DFT results

amorphous indium gallium zinc oxide with an atomic ratio of In:Ga:Zn = 2:3:1, In atom (bonded to 6 O; 2.34 Å from the defect) at interstitial H (charge -1; as a hydroxyl; nearest metals In at 2.3 Å, Ga at 2.5 Å, Ga at 2.6 Å, Ga at 2.7 Å and Zn at 3.0 Å) by LAK on r²SCAN geometries (remark: such values missed their lab check, which had only other elements; a learned potential made the glass; metals trap two of the electrons, and in HSE06 such forms are almost never as stable as charge +1; includes a lasting rearrangement of the glass) => ¹¹⁵In C_Q 115 MHz
ordered Hf$_{0.5}$Zr$_{0.5}$O$_2$ in Pc, monoclinic, C at the O position complexed with Sr at the Hf position, polar orthorhombic phase, Hf and Zr in alternate (001) planes, charge -1, spin 1/2, on the O site with 2 Hf and 1 Zr at a mean 2.11 Å, about C1 symmetry, nucleus: Zr with 7 O at 2.05 to 2.30 Å, 3.55 Å from the atom with the most spin by r²SCAN on HSE06 geometries (remark: the isotropic part is numerically unsure by about 3 MHz; the isotropic part lacks core polarization; in a test radical the isotropic part was over 25% off the all-electron value) => ⁹¹Zr isotropic hyperfine coupling constant -5.06 MHz